Computed values

RPBE//rev-vdW-DF2 predicts that the AlH3 adsorbate on Mo(110) (remark: the same calculation in rev-vdW-DF2 missed its lab check; some starts fell apart, so it may be short-lived) has an adsorbate binding energy (negative = attractive) of -2.72 eV and a formation energy from bulk Al and gaseous H2 of -1.42 eV.
r2SCAN+rVV10 gives W(NtBu)2(NMe2)2 adsorbed on chlorinated monoclinic HfO2(-111), with 2.3 terminal Cl and 6.9 bridging Cl per nm² (molecular adsorbate, areal density 0.57 nm⁻²) (remark: not checked against measurements) an electronic adsorption energy ΔE_ads, exothermic negative of -0.83 eV.
r2SCAN+rVV10 predicts that HfCl4 on 1 ML H-capped Si(110) (one H atop each top Si) (molecular adsorbate, areal density 0.80 nm⁻²) (remark: not checked against measurements) has an electronic adsorption energy ΔE_ads, exothermic negative of -0.37 eV.
r2SCAN+rVV10 predicts that GaCl adsorbed on α-cristobalite SiO2(101) with 4.9 single silanols per nm² (coverage 0.61 per nm², intact) (remark: this method missed its lab check) has an electronic adsorption energy ΔE_ads, exothermic negative of -0.70 eV.